Simulation summary

The indium–nitrogen complex ($\mathrm{In_{Hf}}$–$\mathrm{N_{O}}$) in m-HfO$_{2}$ (most stable geometry for each charge state) was studied in HSE (remark: not checked against measurements), where its ΔV$_{rel}$ (q = +4, E$_{F}$ = E$_{V}$) equals 13.7 Å^3, its relaxation volume for q = +4, E$_{F}$ at the CBM equals 14.0 Å^3, its change in formation energy per unit tensile biaxial strain in the (001) plane for charge state +4 with the Fermi level at the valence band maximum equals -94 meV/% and its strain coefficient of the formation energy for uniaxial stress along [100], tension positive, charge state q = +4, E$_{F}$ = VBM equals -9 meV/%. The carbon–tellurium complex ($\mathrm{C_{Si}}$–$\mathrm{Te_{Si}}$) in Si (most stable geometry for each charge state) was studied in DD-r2SCAN, where its relaxation volume in charge state 0 equals -7.1 Å^3, its slope of the defect formation energy versus biaxial strain in the (001) plane (tensile positive) for charge state 0 equals 55 meV/%, its strain derivative of the defect formation energy for uniaxial stress along [110] (tensile strain positive), charge state 0, minimum over defect orientations equals -44 meV/% and its strain derivative of the defect formation energy for uniaxial stress along [110] (tensile strain positive), charge state 0, maximum over defect orientations equals 96 meV/%. A gold dopant on a zinc site ($\mathrm{Au_{Zn}}$) in zinc-blende ZnS (F$\bar{4}$3m, cubic) (most stable geometry for each charge state) was studied in DD-r2SCAN (remark: not checked against measurements), where its relaxation volume in charge state 0 equals 5.6 Å^3, its lower bound over defect orientations of the formation energy change per unit tensile biaxial strain in the (001) plane, defect charge 0 equals -71 meV/%, its biaxial strain coefficient of the defect formation energy ((001) plane, tensile positive), highest value over all orientations, charge state 0 equals 2 meV/%, its strain derivative of the defect formation energy for uniaxial stress along [110] (tensile strain positive), charge state 0, minimum over defect orientations equals -50 meV/% and its strain derivative of the defect formation energy for uniaxial stress along [110] (tensile strain positive), charge state 0, maximum over defect orientations equals 13 meV/%. The titanium–zinc complex ($\mathrm{Ti_{Ga}}$–$\mathrm{Zn_{Ga}}$) in β-Ga$_{2}$O$_{3}$ (C2/m, monoclinic) (most stable geometry for each charge state) was studied in HSE (remark: not checked against measurements), where its ΔV$_{rel}$ (q = +1, E$_{F}$ = E$_{V}$) equals 5.2 Å^3 and its relaxation volume for q = +1, E$_{F}$ at the CBM equals 12.6 Å^3. Within GGA-PBEsol, interstitial Ge in monoclinic ZrO2 (P21/c) (in the lowest form on its migration path) (remark: a rival form or path lies close; not checked against measurements) is found to have a relaxation volume in charge state 0 of 15.0 Å^3. Within HSE, the carbon–zinc complex ($\mathrm{C_{O}}$–$\mathrm{Zn_{Al}}$) in α-Al$_{2}$O$_{3}$ (most stable geometry for each charge state) (remark: not checked against measurements) is found to have a ΔV$_{rel}$ (q = +2, E$_{F}$ = E$_{V}$) of 11.1 Å^3 and a relaxation volume for q = +2, E$_{F}$ at the CBM of 27.5 Å^3. The fluorine–titanium complex ($\mathrm{F_{C}}$–$\mathrm{Ti_{Si}}$) in 4H-SiC (most stable geometry for each charge state) was studied in HSE (remark: not checked against measurements), where its relaxation volume in charge state 0 equals 9.6 Å^3, its slope of the defect formation energy versus biaxial strain in the (001) plane (tensile positive) for charge state 0 equals -13 meV/%, its strain derivative of the defect formation energy for uniaxial stress along [100] (tensile strain positive), charge state 0, minimum over defect orientations equals -8 meV/% and its strain derivative of the defect formation energy for uniaxial stress along [100] (tensile strain positive), charge state 0, maximum over defect orientations equals -4 meV/%. Within HSE, the manganese–silicon complex ($\mathrm{Mn_{Ga}}$–$\mathrm{Si_{Ga}}$) in GaN (most stable geometry for each charge state) (remark: the pair may not be bound; not checked against measurements) is found to have a ΔV$_{rel}$ (q = +2, E$_{F}$ = E$_{V}$) of -4.5 Å^3, a relaxation volume for q = +2, E$_{F}$ at the CBM of 7.7 Å^3, a change in formation energy per unit tensile biaxial strain in the (001) plane for charge state +2 with the Fermi level at the valence band maximum of -4 meV/%, a lowest slope of formation energy vs. tensile strain among defect orientations, uniaxial stress along [100], charge +2, Fermi level at the valence band maximum of -42 meV/% and a max. dE_f/dε over orientations (uniaxial stress ∥ [100], tensile ε > 0, q = +2, E$_{F}$ = E$_{VBM}$) of 31 meV/%. Within HSE, the beryllium–magnesium complex ($\mathrm{Be_{Al}}$–$\mathrm{Mg_{Al}}$) in AlN (most stable geometry for each charge state) (remark: not checked against measurements) is found to have a relaxation volume in charge state 0 of 3.9 Å^3, a slope of the defect formation energy versus biaxial strain in the (001) plane (tensile positive) for charge state 0 of -41 meV/%, a strain derivative of the defect formation energy for uniaxial stress along [100] (tensile strain positive), charge state 0, minimum over defect orientations of -33 meV/% and a strain derivative of the defect formation energy for uniaxial stress along [100] (tensile strain positive), charge state 0, maximum over defect orientations of 5 meV/%. Within r²SCAN, B trapped at a vacancy of Ru in Ru2Al3 (I4/mmm) (B next to 4 Ru and 1 Al, one Al atom moved from its own site to a site of Ru) (remark: rough, from a coarse k-mesh) is found to have a relaxation volume ΔV$_{rel}$ of 0.3 Å^3. Tc on Ge's site in rutile GeO2 (P42/mnm) (in its lowest form at each charge) was studied in DD-r2SCAN (remark: not checked against measurements), where its relaxation volume in charge state 0 equals 5.9 Å^3. Within r²SCAN, the beryllium–tellurium complex ($\mathrm{Be_{Ga}}$–$\mathrm{Te_{As}}$) in GaAs (most stable geometry for each charge state) is found to have a relaxation volume in charge state 0 of -0.1 Å^3, a slope of the defect formation energy versus biaxial strain in the (001) plane (tensile positive) for charge state 0 of 1 meV/%, a strain derivative of the defect formation energy for uniaxial stress along [110] (tensile strain positive), charge state 0, minimum over defect orientations of -1 meV/% and a strain derivative of the defect formation energy for uniaxial stress along [110] (tensile strain positive), charge state 0, maximum over defect orientations of 2 meV/%. Within r²SCAN, interstitial silver ($\mathrm{Ag_{i}}$) in cubic Sc$_{2}$O$_{3}$ (minimum-energy geometry along the jump path) (remark: a rival form or path lies close; not checked against measurements) is found to have a ΔV$_{rel}$ (q = +1, E$_{F}$ = E$_{V}$) of 14.3 Å^3 and a relaxation volume for q = +1, E$_{F}$ at the CBM of 15.6 Å^3. The silicon–vacancy complex ($\mathrm{Si_{Hf}}$–$\mathrm{Va_{O}}$) in hafnon (HfSiO$_{4}$) (most stable geometry for each charge state) was studied in r²SCAN (remark: not checked against measurements), where its relaxation volume in charge state 0 equals -8.4 Å^3, its slope of the defect formation energy versus biaxial strain in the (001) plane (tensile positive) for charge state 0 equals 290 meV/%, its strain derivative of the defect formation energy for uniaxial stress along [100] (tensile strain positive), charge state 0, minimum over defect orientations equals 61 meV/% and its strain derivative of the defect formation energy for uniaxial stress along [100] (tensile strain positive), charge state 0, maximum over defect orientations equals 214 meV/%. Within r²SCAN, interstitial argon ($\mathrm{Ar_{i}}$) in sinoite (Si$_{2}$N$_{2}$O) (minimum-energy geometry along the jump path) (remark: not checked against measurements) is found to have a relaxation volume in charge state 0 of 15.7 Å^3. Within r²SCAN, the boron–vacancy complex ($\mathrm{B_{i}}$–$\mathrm{Va_{Au}}$) in Au (Fm$\bar{3}$m, cubic) (remark: another form has nearly the same energy) is found to have a relaxation volume V$_{rel}$ calculated with a supercell of 216 lattice sites of 3.7 Å^3, a distance from the point-defect atom to the closest gold atom of 2.12 angstrom, an offset of the B atom from the centre of the vacant lattice site of 2.16 angstrom and a net atomic charge of the B defect atom from Bader analysis of 0.55 e.